Calculated properties

| Crystal | System | Functional | Remark | in-plane film strain due to the basal lattice mismatch (positive if tensile) [%] | in-plane strain ε_c imposed through lattice constant c (tensile > 0) [%] |
|---|---|---|---|---|---|
| rutile-structured TiO₂ with 2 aluminum substituted for titanium and 1 missing oxygen atom per 8 formula units | lowest arrangement found, (101) film strained 50% of the way to the lattice of RuO2, space group P1 | GGA-PBEsol | not checked against measurements; the film keeps a shear from its dopants' order | -0.90 | 2.48 |
| rutile-structured TiO₂ with 2 gallium substituted for titanium and 1 missing oxygen atom per 8 formula units | (101) film strained to lattice-match RuO₂, minimum-energy configuration among those sampled, P1 space group | GGA-PBEsol | not checked against measurements; for one orientation of the dopants; the film keeps a shear from its dopants' order | -2.78 | 4.24 |